DFT results

Cl-passivated Si(001)-(2×1) with rebonded SB step edges, reaction SiH2(g) + Cl* → SiH2Cl* (insertion in a surface bond) at a surface Si atom that is rebonded to a step, periodic surface cell, 4.73 nm² by transition-state theory on RPBE//r²SCAN+rVV10 (remark: not checked against measurements; a higher saddle may lie on the way; a structure isn't fully relaxed) => base-10 logarithm of the per-site rate (s⁻¹, per free site) of barrier crossing from the gas at 1 Torr and 400 °C 0.8, base-10 logarithm of the per-site rate (s⁻¹, per free site) of barrier crossing from the gas at 1 Torr and 600 °C 1.1, base-10 logarithm of the per-site rate (s⁻¹, per free site) of barrier crossing from the gas at 1 Torr and 800 °C 1.3, base-10 logarithm of the per-site rate (s⁻¹, per free site) of barrier crossing from the gas at 1 Torr and 1000 °C 1.5
hydroxylated α-cristobalite SiO2(101) with 4.9 single silanols per nm², reaction O-SiMe3* + HfCl4 → O-HfCl3* + SiMe3Cl (inhibitor's displacement; following O-H* + SiMe3(NMe2) → O-SiMe3* + HNMe2; the grafted Si is bonded to one O of the surface), periodic surface cell, 1.63 nm² by transition-state theory on r²SCAN+rVV10 (remark: not checked against measurements) => base-10 logarithm of the per-site rate (s⁻¹, per free site) of barrier crossing from the gas at 1 Torr and 200 °C -10.8, base-10 logarithm of the per-site rate (s⁻¹, per free site) of barrier crossing from the gas at 1 Torr and 300 °C -9.0, base-10 logarithm of the per-site rate (s⁻¹, per free site) of barrier crossing from the gas at 1 Torr and 400 °C -7.7, log k (base 10, s⁻¹) referenced to the adsorbed state, T = 100 °C -14.9, log k (base 10, s⁻¹) referenced to the adsorbed state, T = 200 °C -9.4, log k (base 10, s⁻¹) referenced to the adsorbed state, T = 300 °C -5.7